DFT results

Formula	Space group	Case	Theory	m*_DOS (all valleys, 300 K) [m_0]	Effective DOS at room temperature [×10¹⁹ per cm³]	Model-predicted Seebeck coefficient α at a doping level of 1e18 cm⁻³ and T = 300 K [μV K⁻¹]	Highest model-predicted power factor (PF) at room temperature [μW/(cm K²)]	High-frequency dielectric constant	Static relative permittivity
SeTe3Zn4	P-43m	electron carriers	PBEsol on HSE06 bands + SOC	0.14	0.14	-230	9.0	7.30	10.0
chalcopyrite silver aluminum disulfide	-	electron carriers	PBEsol on HSE06 bands	0.24	0.30	-270	5.0	5.10	7.6